Bi<sub>5</sub>LaO<sub>9</sub> (Cm) by r2SCAN+rVV10 => formation enthalpy -1.70 eV per atom
YSiTe<sub>3</sub> (R-3) by r2SCAN+rVV10 (remark: with a line 78% as strong at 144 cm⁻¹) => wavenumber of the most intense Raman band in the region above 50 cm⁻¹ 112 1/cm
WAl<sub>6</sub>O<sub>12</sub> (P1) by HSE06 => net magnetization 0.00 μB per atom
Zr<sub>2</sub>H<sub>3</sub>S<sub>2</sub> (R-3m) by r2SCAN => average volume per atom 13.8 Å3/atom